GeSi2N4 (P21/m), neutral N_i center, 28-atom supercell by AM05 → total spin magnetic moment of the cell 1 Bohr magnetons, largest local magnetic moment (spin contribution) 0.541 Bohr magnetons
MgGe2Br6 (P-3m1), Sb_Ge center, 1/8 substitution by rVV10 (remark: doubtful: the moment doesn't fit the electron count, so bands are partly filled on this k-mesh) → total spin magnetic moment of the cell 0.617 Bohr magnetons, largest local magnetic moment (spin contribution) 0.202 Bohr magnetons